amorphous phase of TiO$_{2}$, reaction Ti-O + H2 → Ti-H + H-O of one molecule with one Ti-O bond, one typical bond, r = 1.92 Å, θ(Ti–O–Ti) = 97°/155° to it, nearest neighbors of attacked Ti: 6 O, of leaving O: 3 Ti by r²SCAN+rVV10 (remark: this method missed its lab check on reaction energies; a learned potential made the glass; the search is unsure in glasses with a metal; reducing the cations instead may be far more favourable; the attacked bond doesn't fully break) -> change in Gibbs free energy on reaction at 1 bar per gaseous species and 25 °C 1.84 eV, change in Gibbs free energy on reaction at 1 bar per gaseous species and 400 °C 2.35 eV, change in Gibbs free energy on reaction at 1 bar per gaseous species and 900 °C 3.03 eV
amorphous phase of Si$_{3}$N$_{4}$, reaction Si-N + HCl → Si-Cl + H-N of one molecule with one Si-N bond, one bond selected for low product energy, r = 1.66 Å, CN(attacked Si) = 4 N, CN(leaving N) = 3 Si, angles to the bond at the leaving atom 113° and 121° by r²SCAN+rVV10 (remark: this method missed its lab check on reaction energies; a learned potential made the glass; other bonds change too; the molecule splits at another bond first; the attacked bond doesn't fully break) -> change in Gibbs free energy on reaction at 1 bar per gaseous species and 25 °C 0.51 eV, change in Gibbs free energy on reaction at 1 bar per gaseous species and 400 °C 1.14 eV, change in Gibbs free energy on reaction at 1 bar per gaseous species and 900 °C 1.95 eV
glassy phosphosilicate network of composition Si$_{32}$P$_{4}$O$_{74}$ with 0.125 P atoms per Si, reaction Si-O + HCl → Si-Cl + H-O of one molecule with one Si-O bond, attack at the Si of one SiO4 unit, 1.62 Å bond taken as typical, leaving O shared by 2 Si with a bridging angle of 141° by r²SCAN+rVV10 (remark: this method missed its lab check on reaction energies; the glass is a bond-switching model; other bonds change too) -> change in Gibbs free energy on reaction at 1 bar per gaseous species and 25 °C 1.55 eV, change in Gibbs free energy on reaction at 1 bar per gaseous species and 400 °C 2.10 eV, change in Gibbs free energy on reaction at 1 bar per gaseous species and 900 °C 2.79 eV
borosilicate glass (Si$_{30}$B$_{8}$O$_{72}$ model, Si:B = 15:4), reaction Si-O + HF → Si-F + H-O of one molecule with one Si-O bond, attack at the Si of one SiO4 unit, 1.63 Å bond taken as typical, leaving O shared by 2 Si with a bridging angle of 124° by r²SCAN+rVV10 (remark: this method missed its lab check on reaction energies; the glass is a bond-switching model) -> change in Gibbs free energy on reaction at 1 bar per gaseous species and 25 °C 0.36 eV, change in Gibbs free energy on reaction at 1 bar per gaseous species and 400 °C 0.90 eV, change in Gibbs free energy on reaction at 1 bar per gaseous species and 900 °C 1.58 eV
non-crystalline SiCN hydrogenated to 39 at.% H (cell formula Si$_{36}$N$_{22}$C$_{28}$H$_{54}$), reaction Si-CH3 + HBr → Si-Br + CH4 of one molecule with one Si-CH3 bond, scission of one 1.87 Å bond chosen for its low-lying transition state, with 1 N and 3 C around the attacked silicon and 3 H and 1 Si around the leaving carbon, whose other bonds lie 111°, 111° and 112° from it by r²SCAN+rVV10 (remark: this method missed its lab check on reaction energies; the glass is a bond-switching model) -> change in Gibbs free energy for reaction plus byproduct release to the gas at 1 bar per gaseous species and 25 °C -1.22 eV, change in Gibbs free energy for reaction plus byproduct release to the gas at 1 bar per gaseous species and 400 °C -1.18 eV, change in Gibbs free energy for reaction plus byproduct release to the gas at 1 bar per gaseous species and 900 °C -1.10 eV
amorphous phase of HfO$_{2}$, reaction Hf-O + HCl → Hf-Cl + H-O of one molecule with one Hf-O bond, one representative scissile bond (2.12 Å), attacked Hf centre bound to 7 O, leaving-group O bound to 4 Hf at 97°, 103° and 104° to the scissile bond by r²SCAN+rVV10 (remark: this method missed its lab check on reaction energies; a learned potential made the glass; other bonds change too; the search is unsure in glasses with a metal; the molecule falls apart with no barrier; the attacked bond doesn't fully break; includes a lasting rearrangement of the glass) -> change in Gibbs free energy on reaction at 1 bar per gaseous species and 25 °C 2.46 eV, change in Gibbs free energy on reaction at 1 bar per gaseous species and 400 °C 3.10 eV, change in Gibbs free energy on reaction at 1 bar per gaseous species and 900 °C 3.92 eV
borophosphosilicate glass with a 3:2:14 molar ratio of boron to phosphorus to silicon (model composition Si$_{28}$B$_{6}$P$_{4}$O$_{75}$), reaction B-O + NH3 → B-NH2 + H-O of one molecule with one B-O bond, single representative site, bond length 1.37 Å, bond angle 138° at the leaving O, nearest neighbors 3 O for the attacked B and 1 B and 1 Si for the leaving O by r²SCAN+rVV10 (remark: this method missed its lab check on reaction energies; the glass is a bond-switching model) -> change in Gibbs free energy on reaction at 1 bar per gaseous species and 25 °C 0.75 eV, change in Gibbs free energy on reaction at 1 bar per gaseous species and 400 °C 1.34 eV, change in Gibbs free energy on reaction at 1 bar per gaseous species and 900 °C 2.08 eV
densified amorphous SiO2, reaction Si-O + HF → Si-F + H-O of one molecule with one Si-O bond, at one 1.65 Å bond picked for a low transition state, with the attacked Si bonded to 4 O, and the leaving O to 2 Si at an angle of 123° to the bond by r²SCAN+rVV10 (remark: this method missed its lab check on reaction energies; the glass is a bond-switching model) -> change in Gibbs free energy on reaction at 1 bar per gaseous species and 25 °C -0.72 eV, change in Gibbs free energy on reaction at 1 bar per gaseous species and 400 °C -0.18 eV, change in Gibbs free energy on reaction at 1 bar per gaseous species and 900 °C 0.51 eV
amorphous phase of Si$_{4}$O$_{5}$N$_{2}$, reaction Si-N + H2O → Si-OH + H-N of one molecule with one Si-N bond, one representative 1.76 Å bond, attacked Si coordinated by 3 O and 1 N, leaving N by 3 Si at 111° and 119° to that bond by r²SCAN+rVV10 (remark: this method missed its lab check on reaction energies; a learned potential made the glass) -> change in Gibbs free energy on reaction at 1 bar per gaseous species and 25 °C 0.97 eV, change in Gibbs free energy on reaction at 1 bar per gaseous species and 400 °C 1.62 eV, change in Gibbs free energy on reaction at 1 bar per gaseous species and 900 °C 2.44 eV
amorphous HfAl2O5, reaction Al-O + NH3 → Al-NH2 + H-O of one molecule with one Al-O bond, at one 1.83 Å bond picked for a low transition state and for a low product, with the attacked Al bonded to 4 O, and the leaving O to 2 Al and 1 Hf at angles of 109° and 132° to the bond by r²SCAN+rVV10 (remark: this method missed its lab check on reaction energies; a learned potential made the glass; other bonds change too; the search is unsure in glasses with a metal) -> change in Gibbs free energy on reaction at 1 bar per gaseous species and 25 °C 0.50 eV, change in Gibbs free energy on reaction at 1 bar per gaseous species and 400 °C 1.19 eV, change in Gibbs free energy on reaction at 1 bar per gaseous species and 900 °C 2.08 eV
amorphous Al2O3, reaction Al-O + HCl → Al-Cl + H-O of one molecule with one Al-O bond, at one 1.76 Å bond picked for a low product, with the attacked Al bonded to 4 O, and the leaving O to 3 Al at angles of 97° and 128° to the bond by r²SCAN+rVV10 (remark: this method missed its lab check on reaction energies; a learned potential made the glass; other bonds change too; the search is unsure in glasses with a metal; the molecule splits at another bond first; the attacked bond doesn't fully break) -> change in Gibbs free energy on reaction at 1 bar per gaseous species and 25 °C 0.09 eV, change in Gibbs free energy on reaction at 1 bar per gaseous species and 400 °C 0.66 eV, change in Gibbs free energy on reaction at 1 bar per gaseous species and 900 °C 1.39 eV
fluorine-doped silicate glass (SiOF) with 7 at% F (Si$_{36}$F$_{8}$O$_{68}$ supercell), reaction Si-O + HCl → Si-Cl + H-O of one molecule with one Si-O bond, at one 1.62 Å bond picked for a low product, with the attacked Si bonded to 1 F and 3 O, and the leaving O to 2 Si at an angle of 135° to the bond by r²SCAN+rVV10 (remark: this method missed its lab check on reaction energies; the glass is a bond-switching model) -> change in Gibbs free energy on reaction at 1 bar per gaseous species and 25 °C 0.32 eV, change in Gibbs free energy on reaction at 1 bar per gaseous species and 400 °C 0.86 eV, change in Gibbs free energy on reaction at 1 bar per gaseous species and 900 °C 1.56 eV
hydrogenated amorphous silicon nitride (SiN:H) with 20% H (modelled as Si44N62H26), reaction Si-N + H2O → Si-OH + H-N of one molecule with one Si-N bond, at one 1.71 Å bond picked as typical, with the attacked Si bonded to 4 N, and the leaving N to 3 Si at angles of 111° and 131° to the bond by r²SCAN+rVV10 (remark: this method missed its lab check on reaction energies; the glass is a bond-switching model; other bonds change too; the attacked bond doesn't fully break) -> change in Gibbs free energy on reaction at 1 bar per gaseous species and 25 °C 1.63 eV, change in Gibbs free energy on reaction at 1 bar per gaseous species and 400 °C 2.30 eV, change in Gibbs free energy on reaction at 1 bar per gaseous species and 900 °C 3.17 eV
amorphous sp²-bonded BN, reaction B-N + H2 → B-H + H-N of one molecule with one B-N bond, at one 1.44 Å bond picked as typical, with the attacked B bonded to 3 N, and the leaving N to 3 B at angles of 110° and 119° to the bond by r²SCAN+rVV10 (remark: this method missed its lab check on reaction energies; the glass is a bond-switching model) -> change in Gibbs free energy on reaction at 1 bar per gaseous species and 25 °C 1.07 eV, change in Gibbs free energy on reaction at 1 bar per gaseous species and 400 °C 1.57 eV, change in Gibbs free energy on reaction at 1 bar per gaseous species and 900 °C 2.24 eV
amorphous phase of Hf$_{2}$Si$_{2}$O$_{5}$N$_{2}$, reaction Hf-N + HF → Hf-F + H-N of one molecule with one Hf-N bond, one 2.09 Å bond picked for low TS energy, with 3 O and 3 N on the attacked Hf and 1 Si and 2 Hf on the leaving N, whose other bonds make 111° and 122° with the reacting bond by r²SCAN+rVV10 (remark: this method missed its lab check on reaction energies; a learned potential made the glass; other bonds change too; the search is unsure in glasses with a metal; the molecule falls apart with no barrier; the attacked bond doesn't fully break) -> change in Gibbs free energy on reaction at 1 bar per gaseous species and 25 °C -1.29 eV, change in Gibbs free energy on reaction at 1 bar per gaseous species and 400 °C -0.68 eV, change in Gibbs free energy on reaction at 1 bar per gaseous species and 900 °C 0.11 eV
amorphous phase of Ta$_{2}$O$_{5}$, reaction Ta-O + H2O → Ta-OH + H-O of one molecule with one Ta-O bond, one typical bond, r = 2.07 Å, θ(Ta–O–Ta) = 106°/106° to it, nearest neighbors of attacked Ta: 6 O, of leaving O: 3 Ta by r²SCAN+rVV10 (remark: this method missed its lab check on reaction energies; a learned potential made the glass; other bonds change too; the search is unsure in glasses with a metal; the attacked bond doesn't fully break) -> change in Gibbs free energy on reaction at 1 bar per gaseous species and 25 °C 1.00 eV, change in Gibbs free energy on reaction at 1 bar per gaseous species and 400 °C 1.66 eV, change in Gibbs free energy on reaction at 1 bar per gaseous species and 900 °C 2.50 eV
porous OSG (SiCOH) network of composition Si$_{27}$C$_{18}$O$_{45}$H$_{54}$ with three Si atoms for every two methyl groups, reaction Si-CH3 + H2O → Si-OH + CH4 of one molecule with one Si-CH3 bond, site selected as typical, Si–C distance 1.84 Å, first shell of 3 O and 1 C for the attacked Si, 3 H and 1 Si for the leaving C, Si–C–neighbor angles 110°, 111°, 111° by r²SCAN+rVV10 (remark: this method missed its lab check on reaction energies; the glass is a bond-switching model) -> change in Gibbs free energy for reaction plus byproduct release to the gas at 1 bar per gaseous species and 25 °C -1.10 eV, change in Gibbs free energy for reaction plus byproduct release to the gas at 1 bar per gaseous species and 400 °C -1.06 eV, change in Gibbs free energy for reaction plus byproduct release to the gas at 1 bar per gaseous species and 900 °C -0.99 eV
non-crystalline SiO$_{2}$ with 1 mol of OH per 6 mol of Si (simulation cell Si$_{36}$O$_{75}$H$_{6}$), reaction Si-O + HCl → Si-Cl + H-O of one molecule with one Si-O bond, attack at the Si of one SiO4 unit, 1.64 Å bond taken as typical, leaving O shared by 2 Si with a bridging angle of 132° by r²SCAN+rVV10 (remark: this method missed its lab check on reaction energies; the glass is a bond-switching model; includes a lasting rearrangement of the glass) -> change in Gibbs free energy on reaction at 1 bar per gaseous species and 25 °C 1.08 eV, change in Gibbs free energy on reaction at 1 bar per gaseous species and 400 °C 1.65 eV, change in Gibbs free energy on reaction at 1 bar per gaseous species and 900 °C 2.37 eV
silicon-rich hydrogenated amorphous silicon nitride (SiN:H) with 13% H (modelled as Si52N56H16), reaction Si-N + H2O → Si-OH + H-N of one molecule with one Si-N bond, at one 1.81 Å bond picked for a low product, with the attacked Si bonded to 1 H, 2 N and 1 Si, and the leaving N to 3 Si at angles of 107° and 133° to the bond by r²SCAN+rVV10 (remark: this method missed its lab check on reaction energies; the glass is a bond-switching model; includes a lasting rearrangement of the glass) -> change in Gibbs free energy on reaction at 1 bar per gaseous species and 25 °C -0.75 eV, change in Gibbs free energy on reaction at 1 bar per gaseous species and 400 °C -0.16 eV, change in Gibbs free energy on reaction at 1 bar per gaseous species and 900 °C 0.58 eV
hydrogenated a-C containing 36 atom % H (C$_{96}$H$_{54}$ supercell), reaction C=C + HF → C(F)-CH of one molecule with one C=C bond, at one 1.35 Å bond picked for a low transition state, with the attacked C bonded to 3 C, and the double bond's other C to 3 C at angles of 109° and 115° to the bond by r²SCAN+rVV10 (remark: this method missed its lab check on reaction energies; the glass is a bond-switching model) -> change in Gibbs free energy on reaction at 1 bar per gaseous species and 25 °C 0.47 eV, change in Gibbs free energy on reaction at 1 bar per gaseous species and 400 °C 1.09 eV, change in Gibbs free energy on reaction at 1 bar per gaseous species and 900 °C 1.89 eV
organosilicate glass (SiCOH) with CH2 as a quarter of its bridges (modelled as Si32C16O48H32), reaction Si-O + HCl → Si-Cl + H-O of one molecule with one Si-O bond, at one 1.62 Å bond picked as typical, with the attacked Si bonded to 3 O and 1 C, and the leaving O to 2 Si at an angle of 142° to the bond by r²SCAN+rVV10 (remark: this method missed its lab check on reaction energies; the glass is a bond-switching model; the attacked bond doesn't fully break) -> change in Gibbs free energy on reaction at 1 bar per gaseous species and 25 °C 2.05 eV, change in Gibbs free energy on reaction at 1 bar per gaseous species and 400 °C 2.65 eV, change in Gibbs free energy on reaction at 1 bar per gaseous species and 900 °C 3.43 eV
amorphous SiOₓ with x = 1.75 (modelled as Si40O70), reaction Si-Si + H2O → Si-OH + H-Si of one molecule with one Si-Si bond, at one 2.35 Å bond picked for a low product and as typical, with the attacked Si bonded to 3 O and 1 Si, and the leaving Si to 3 O and 1 Si at angles of 102°, 103° and 132° to the bond by r²SCAN+rVV10 (remark: this method missed its lab check on reaction energies; the glass is a bond-switching model) -> change in Gibbs free energy on reaction at 1 bar per gaseous species and 25 °C -0.19 eV, change in Gibbs free energy on reaction at 1 bar per gaseous species and 400 °C 0.47 eV, change in Gibbs free energy on reaction at 1 bar per gaseous species and 900 °C 1.30 eV
amorphous silicon oxycarbide with 9% C and no H (modelled as Si42C10O64), reaction Si-C + H2 → Si-H + H-C of one molecule with one Si-C bond, at one 1.89 Å bond picked as typical, with the attacked Si bonded to 2 O and 2 C, and the leaving C to 4 Si at angles of 84°, 103° and 112° to the bond by r²SCAN+rVV10 (remark: this method missed its lab check on reaction energies; the glass is a bond-switching model) -> change in Gibbs free energy on reaction at 1 bar per gaseous species and 25 °C 1.25 eV, change in Gibbs free energy on reaction at 1 bar per gaseous species and 400 °C 1.76 eV, change in Gibbs free energy on reaction at 1 bar per gaseous species and 900 °C 2.46 eV
amorphous phase of InGaZnO$_{4}$, reaction Ga-O + H2 → Ga-H + H-O of one molecule with one Ga-O bond, one typical scissile bond of 2.01 Å, first coordination shell of the attacked Ga: 5 O, of the leaving O: 2 Ga, 2 Zn at 89°, 106° and 126° from the bond by r²SCAN+rVV10 (remark: this method missed its lab check on reaction energies; a learned potential made the glass; other bonds change too; the search is unsure in glasses with a metal; reducing the cations instead may be far more favourable) -> change in Gibbs free energy on reaction at 1 bar per gaseous species and 25 °C 1.70 eV, change in Gibbs free energy on reaction at 1 bar per gaseous species and 400 °C 2.20 eV, change in Gibbs free energy on reaction at 1 bar per gaseous species and 900 °C 2.89 eV